Calculated properties

| crystal | symmetry | case | functional | remark | result |
|---|---|---|---|---|---|
| Pd3Co7 | P-6m2 | - | AM05 | doubtful: it includes the strain energy of another functional's geometry | formation energy from the elements 0.11 eV/atom |
| ordered In0.5Ga0.5S0.5Se0.5 | Cm | 2D form, thickness of 2 layers | rev-vdW-DF2 | - | hole eff. mass (directional harmonic avg.) 2.462 m_e |
| trirutile VTa2O6 | - | Mg on the Ta site (Mg_{Ta}), 1/8 substitution | r²SCAN | not the ground state | computed maximum gap around the Fermi energy 0.251 eV; computed occupied-unoccupied gap 0.000 eV |
| Sn2In3PdCa3 | P-62m | - | BEEF-vdW | - | DOS within ~0.2 eV of EF 0.305 states/eV per atom |
| VCoGe | F-43m | - | GGA-PBEsol | - | V/N 13.5 Å3/atom |
| SnNiNb(110) surface | F-43m | 10.5 Å thick film | DFT-LDA | - | surface energy per unit area 1.80 J/m² |
| AlPd5Mg2(100) surface | Pbam | 8.1 Å thick film | GGA-PBEsol | - | work function Φ 4.16 eV |
| Pd2Pt9Sb | P4/mmm | neutral vacancy on the Pd sublattice (VPd), 24-atom host supercell | BEEF-vdW | - | DOS within ~0.4 eV of EF 1.114 states/eV per atom |
| SnGe3S2TeSe | Cm | - | PET-OMat-S (machine-learned potential) | - | polycrystalline transverse sound velocity 1.857 km/s; Debye temperature (elastic) 210.7 K |
| Cu6Pt3Ni5Co2 | P1 | - | r²SCAN | - | DOS within ~0.4 eV of EF 0.767 states/eV per atom; spin polarization around the Fermi energy -56.23 %; largest on-site spin moment 2.074 μ_B |
| La2Pt2Pd4B | I4/mmm | neutral N interstitial, 36-atom cell, from the pure elements | GGA-PBEsol | - | formation energy 0.16 eV |
| Bi5GaBa2 | I4mm | Sn on the Bi site (SnBi) (12-fold site), 1/20 substitution | r²SCAN | doubtful: it includes the strain energy of another functional's geometry | ΔE_sub -0.33 eV |